(101)-oriented alpha-cristobalite SiO2 with 4.9 Q3 Si-OH surface sites per nm², band of the Si-O stretch of OH bonded to Si (mixed with the bend of OH bonded to Si; motion of the slab's own bonds; one mode per cell) at the reacting site before the step Hf-O-H* + Zr(NMe2)4 → Hf-O-Zr(NMe2)3* + HNMe2 (earlier: HfCl4 binds at O-H and loses Cl as HCl, then H2O replaces the grafted group's Cl with OH, releasing HCl (three times)), slab model with a cell area of 1.6 nm² by rev-vdW-DF2 (remark: not checked against measurements) → per-cell infrared absorption intensity for light polarized normal to the surface 55 km/mol
titanium silicon carbide (P6_3/mmc, no. 194), Os dopant on a C site (Os_C) by r2SCAN → QTAIM atomic charge q(Os) -1.60 e, magnetic moment on the Os atom 0 Bohr magnetons, V_rel 19.1 Å3, nearest Os–Ti separation 2.24 angstrom, nearest Os–Si separation 2.65 angstrom
HfC (Fm-3m), Ta on Hf's site by optB86b-vdW on r2SCAN geometries (remark: not checked against measurements) → solution energy of Ta relative to bulk Ta and bulk Hf 0.33 eV
ScAl (Pm-3m, no. 221), unsupported (110) film with a thickness of 1.19 nm, made, conduction along [1-10] at 300 K, 5 atomic planes thick by PBEsol on rescaled r2SCAN geometries (remark: not checked against measurements) → conductance per unit width in the ballistic limit (Fermi energy shifted by -0.2 eV) 4.43 G₀/nm, conductance per unit width in the ballistic limit (Fermi energy shifted by -0.1 eV) 4.90 G₀/nm, conductance per unit width in the ballistic limit (Fermi energy shifted by +0.1 eV) 6.17 G₀/nm, conductance per unit width in the ballistic limit (Fermi energy shifted by +0.2 eV) 6.92 G₀/nm
GaN(0001) (0.75 ML NH2 and 0.25 ML NH3 filling the Ga top sites) + 1.9 HCl adsorbed per nm², in-plane supercell area: 1.05 nm2 by rev-vdW-DF2//r2SCAN+rVV10 (remark: a rebuilt layer, which a real surface needn't reach; the polar slab has an unscreened field) → ΔE_vac vs. the unmodified surface (referenced to the potential deep in the slab) 0.72 eV
wurtzite AlN (P63mc), Tc on Al's site, net spin 0 μB at charge 0 and 1 μB at charge -1, in a metastable form at charge -1 by HSE06 → acceptor ionization energy (0/1-) 4.31 eV, (0/1-) charge transition level below the CBM 1.28 eV
MoSi2 (I4/mmm), dissolved Bi, rich limits set by the pure elements or spontaneous vacancies, ignoring other compounds by optB86b-vdW on r2SCAN geometries (remark: the same calculation in r2SCAN missed its lab check; may not be converged with the cell's size; this route is in doubt) → equilibrium activation energy Q for diffusion via Si vacancies in the Mo-rich limit, measured from its lowest-energy site 1.46 eV, equilibrium activation energy Q for diffusion via Si vacancies in the Si-rich limit, measured from its lowest-energy site 2.15 eV
monoclinic HfO2 (P21/c), W on Hf's site next to Y on Hf's site, charge 0, spin 1/2, about C1 symmetry, nucleus: W with 7 O at 1.92 to 2.22 Å, part of the defect and with the most spin by HSE06 (remark: transition-metal guests' couplings missed their lab check; much of the isotropic part may be the PAW potential's error; the PAW potential made test molecules' isotropic parts too large; the orbital term is left out, and may be large; the isotropic part lacks core polarization; in a test radical the isotropic part was over 25% off the all-electron value) → isotropic component of the ¹⁸³W hyperfine interaction -175 MHz
IGZO (P2/m, no. 10), Al–O defect pair (Al_Ga–O_i), Ga and Zn ordered in rows, charge -2, C1 symmetry, local vibrational mode: the 3rd highest of 3 found about its light atoms by r2SCAN (remark: its lab check passed, but had no case like this; the structure may be metastable in r2SCAN; may lie within the host's longitudinal optical band) → harmonic frequency ω 705 cm-1
gaseous Si(OMe)2(OiPr), name: isopropoxodimethoxosilicon by G0W0@ωB97X-D3(BJ)//ωB97X-D3(BJ) (remark: not checked against measurements) → binding energy of the occupied level numbered 1 from the HOMO, degenerate sets counted once 7.9 eV, binding energy of the occupied level numbered 2 from the HOMO, degenerate sets counted once 10.8 eV, binding energy of the occupied level numbered 3 from the HOMO, degenerate sets counted once 11.1 eV, binding energy of the occupied level numbered 4 from the HOMO, degenerate sets counted once 11.5 eV, binding energy of the occupied level numbered 5 from the HOMO, degenerate sets counted once 11.7 eV, binding energy of the occupied level numbered 6 from the HOMO, degenerate sets counted once 11.9 eV
the aqueous cleavage of the Hf-O bond of Hf(OH)3-OHf(OH)3 (a cluster model of HfO2) by H3PO4, 1 further explicit water, etchant at 1 mol/L, a path on which the metal first binds the new group by PBE0-D3(BJ)/SMD//B3LYP-D4 (remark: this method missed its lab check; the metal has fewer neighbors than in many solids, so may react far more easily than its film; the metal may hold too few waters; ωB97M-V's barriers on metals are below measured ones; forms with a further bridge, which can be much lower, were left out) → ΔG‡(25 °C, largest rise from reactants or any earlier minimum, incl. off-path) 51.8 kJ mol⁻¹, log10 of the Eyring rate constant per bond (s⁻¹) at 25 °C and 1 M etchant 3.7
Sc in place of one Pt atom 1.0 Å below the Si-terminated PtSi(011) surface, axes b < a < c, Sc relaxes off the site by RPBE on rescaled rev-vdW-DF2 geometries (remark: the same calculation in rev-vdW-DF2 missed its lab check on pure metals) → E_sub (Sc replacing Pt, solid Sc and Pt as references) 0.10 eV, segregation energy relative to the equivalent site 4.0 Å below the surface (negative if this site is favored) -0.40 eV